First-principles data

formula & system & theory & remark & Bader charge of the reacting Ru atom at the transition state [e] & Bader charge of the reacting C atom at the transition state [e] & Bader charge of the reacting H atom at the transition state [e] \\
\hline
clean Ru(0001) surface & reaction CoCp2 → C10H9Co* + H* (by C-H scission; CoCp2 = bis(cyclopentadienyl)cobalt) at a full inhibitor layer of bis(dimethylamino)dimethylsilane (bound by SiMe2(NMe2)2 → SiC6H17N2* + ½ H2; 1.9 per nm²), 1.57 nm² surface unit cell & r²SCAN+rVV10 & the inhibitors move aside, over an unknown barrier & 0.09 & -0.28 & -0.04 \\